Formula & Space group & Functional & Result \\
\hline
InScSe2 & R-3m, #166 & an optimally tuned hybrid with spin-orbit coupling & theoretical E_g 0.6 eV \\
CdBiBaKO6 & F-43m, #216 & r²SCAN+rVV10 & net transport spin polarization along the majority-spin direction -71 %; r.m.s. velocity on the Fermi surface 2.09 10⁵ m/s; smallest principal value of the plasma frequency tensor 2.16 eV; electron mean free path–resistivity product λρ_0 24.4 10⁻¹⁶ Ω m²; ρλ along the best axis 24.4 10⁻¹⁶ Ω m²; resistivity × electron MFP, worst axis 24.4 10⁻¹⁶ Ω m² \\